DFT results

HfZrO3 [C2/m] was studied in r2SCAN, where its average distance d_avg from O to the 4 nearest atoms equals 2.187 Å.
Within PBEsol, HgAg2GeO2Te2 [C2] is found to have an average distance d_avg from O to the 4 nearest atoms of 2.322 Å.
Li4Sn2S5O [Cm] was studied in PBEsol, where its average distance d_avg from O to the 4 nearest atoms equals 2.115 Å and its average distance d_avg from S to the 4 nearest atoms equals 2.414 Å.